## Sr3Au4Sn2 (space group C2/m), 119Sn Mössbauer spectrum
DFT-r2SCAN results
Sn Mössbauer isomer shift with respect to CaSnO3 or SnO2: 2.03 mm/s
quadrupole splitting (QS) at the Sn site: -1.28 mm/s
EFG tensor eigenvalue Vzz for Sn: 14.8 ×10²¹ V/m²
η of the EFG at Sn: 0.49

## CeAg2NaCl8 (space group P2/m)
r2SCAN+rVV10 results
electron effective mass mn* (density of states): 7.6 m₀
Nc at room temperature: 5.3e+20 per cm³
energy of the next same-spin conduction band above the lowest conduction band: 0.35 eV
hole eff. mass: 4.2 m₀
hole DOS effective mass: 6.5 m₀
Nv at room temperature: 4.2e+20 per cm³